crystal & case & functional & remark & Br 3d5/2 BE (vs. E$_{vac}$ of the adsorbate-free surface, one-point calibration to experiment) [eV] \\
\hline
hydroxylated monoclinic HfO2(-111), with 2.3 terminal OH and 2.3 bridging OH per nm² & Br atom (bonded to Br; accepting an H bond from O) of intact adsorbed Br2, coverage 0.76 per nm² & HSE06 ΔSCF on r²SCAN+rVV10 geometries & its lab check passed, but had no case like this & 74.62 \\
α-cristobalite SiO$_2$(101) surface with 4.9 single silanol groups per nm² & Br atom (bonded to Ta; Br-Ta 2.48 Å; one of 4 alike) of intact adsorbed TaBr5, surface coverage 0.61 nm⁻² & r²SCAN ΔSCF on r²SCAN+rVV10 geometries & its lab check passed, but had no case like this & 74.64 \\